We ran r2SCAN+rVV10 on Ag2HgSiTe4 (I-42m) and found that its effective mass of conduction electrons within the a–b plane is 0.056 m_e and its me* along c is 0.078 m_e.

We ran DFT-r2SCAN on La2ScCrSe6 (P21/c) and found that its conduction-band effective mass along b is 0.62 m_e, its effective mass of electrons at an angle of 8° to the crystallographic a axis is 0.84 m_e and its electron effective mass at 8° from the normal to the ab plane is 1.9 m_e.